First-principles data

CoCu (#166) by PW91 => density of states within about 0.2 eV of the Fermi level 0.929 states/eV per atom, mean Fermi velocity 3.541 10⁵ m/s, spin polarisation near the Fermi level -62.93 %, largest spin moment on one atom 1.559 μB
Cd3SSe2 (#156) by PBE (remark: doubtful) => mean electronic relative permittivity 8.583, long-wavelength refractive index (mean over directions) 2.930
Pb3Sn2Se2Te3 (I4mm), at 4 GPa by PBE => lattice constant a 4.388 Å, lattice constant c 31.03 Å, density 7.779 g/cm³, mean distance to the nearest neighbour 3.028 Å, shortest distance from Pb to its first shell of neighbours 2.955 Å, longest distance from Pb to its first shell of neighbours 3.298 Å
C5Si4Sn (#160) by TPSS (remark: doubtful: it includes the strain energy of another functional's geometry) => energy of formation -0.04 eV per atom
Dy2Ga12Ni (#125) by PBE => energy of formation -0.36 eV per atom
N2NbTa (#44) by PBE => density 11.49 g/cm³, mean distance to the nearest neighbour 2.223 Å, lattice constant a 2.910 Å, lattice constant b 2.911 Å, lattice constant c 10.30 Å, mean distance from the N site to its 6 nearest neighbours 2.237 Å
H2O4Se (#19), +0.5% uniaxial strain along [010] by rev-vdW-DF2 (remark: doubtful) => hole mass (harmonic mean over directions) 4.873 m_e
AlB2SbSc6 (#123) by PET-OMAD-S (machine-learned potential) => elastic constant C44 58.27 GPa
HgPbSSe (#25) by HSE06 => calculated smallest direct gap 1.619 eV
HfTa3 (#65), -3% uniaxial strain along [001] by PBEsol => density of states within about 0.2 eV of the Fermi level 1.485 states/eV per atom, energy relative to the unstrained cell 7.806 meV/atom, uniaxial stress, positive in tension -4.588 GPa
Fe4O5 (#63) by HSE06 (remark: not the ground state) => net moment 2.00 μB per atom
AuBr6InRb2 (#225) by LDA => energy of formation -1.38 eV per atom
GeNi2ZnZr2 (#38) by MACE-MPA-0 (machine-learned potential) => lowest optical phonon at the zone centre (negative if imaginary) 64.23 cm⁻¹
MoS4Zr (#65) by PBE => energy of formation -0.96 eV per atom
ZrSnSe4 (P2/m) by rev-vdW-DF2 => calculated band gap 0.00 eV
As2OPb4 (#139) by PBEsol => lowest optical phonon at the zone centre (negative if imaginary) -113.9 cm⁻¹